First-principles data

1. IrPS (P213, cubic), Vac_P defect: r2SCAN with HSE06 band edges zero-phonon line for electron capture in charge state +1 1.54 eV, dFC (electron capture, initial charge state +1) 0.10 eV, emission peak energy for radiative electron capture in charge state +1 1.45 eV, emission FWHM at 300 K for electron capture in charge state +1 0.17 eV
2. W2CuBiO8 (P-1, triclinic), F_O defect, site 2i at 0.5 0.73 0.92: r2SCAN with HSE06 band edges (remark: further charges may be stable) number of unpaired electrons in the +1 charge state 0.00, number of unpaired electrons in the 0 charge state 1
3. Ag3AsO4 (P-43n), neutral O vacancy, O-rich: DFT (r2SCAN) formation energy before geometry optimization 2.46 eV, change in total magnetization 0.0 μB
4. hexagonal La2O3, Ge_La–Y_La pair: hybrid DFT (HSE06) (remark: Ge_La–Y_La(-1) has rearranged away from the named sites; the host may rearrange around Ge_La–Y_La(-1)) total magnetic moment in charge state -1 0 μB